Simulation summary

r²SCAN gives YHf₂Ir₃ [P4/mmm] an E_f of -0.97 eV atom⁻¹. r²SCAN gives VCo₅Ni₆ [Immm] an E_f of -0.04 eV atom⁻¹. r²SCAN gives BaAg₂TiO₄ [I222] an E_f of -2.08 eV atom⁻¹. r²SCAN gives ZnGa₃ON₃ [P1] an E_f of -0.87 eV atom⁻¹. r²SCAN predicts that Mn₄Ni₁₅In [P4/mmm] has an E_f of -0.17 eV atom⁻¹. r²SCAN+U gives CoMn2V3(PO4)6 [P1] an E_f of -2.40 eV atom⁻¹. r²SCAN predicts that YZn₁₂ [I4/mmm] has an E_f of -0.21 eV atom⁻¹. r²SCAN predicts that RbK2IrO2 [Pnnm] has an E_f of -1.04 eV atom⁻¹. r²SCAN predicts that PrBC [P212121] has an E_f of -0.46 eV atom⁻¹. r²SCAN+rVV10 gives C₁₄H₁₈N₂O₄S [P1̄] an E_f of -0.23 eV atom⁻¹. r²SCAN+U+rVV10 gives TlMoBr₆ [P1̄] an E_f of -0.68 eV atom⁻¹. r²SCAN gives Sr2CaSbO6 [C2/m] an E_f of -2.52 eV atom⁻¹. r²SCAN gives Mg2Zn2Ga3 [C2/m] an E_f of -0.04 eV atom⁻¹. r²SCAN+U predicts that Na₃Tl₃PuI₈ [R3̄m] has an E_f of -1.18 eV atom⁻¹. r²SCAN gives NbRh2Pt6 [C2/m] an E_f of -0.34 eV atom⁻¹. r²SCAN predicts that Sr₄InGa₂ [R3̄m] has an E_f of -0.37 eV atom⁻¹. r²SCAN gives Ca₃Mg [P4/mmm] an E_f of -0.03 eV atom⁻¹. r²SCAN predicts that Ni₂NbGa [P6₃/mmc] has an E_f of -0.40 eV atom⁻¹. r²SCAN+rVV10 predicts that C₁₈H₁₅NO₃ [P1̄] has an E_f of -0.17 eV atom⁻¹. r²SCAN predicts that La2NiPd3As4 [P-4m2] has an E_f of -0.95 eV atom⁻¹. r²SCAN gives Mg₄PtAg₃ [P4/mmm] an E_f of -0.39 eV atom⁻¹. r²SCAN gives Ti₈MoBi₂ [C2/m] an E_f of -0.08 eV atom⁻¹. r²SCAN predicts that U3Ga5 [Cmcm] has an E_f of -0.33 eV atom⁻¹. r²SCAN+rVV10 predicts that Rb₅AuPoO₂ [P4/mmm] has an E_f of -1.14 eV atom⁻¹.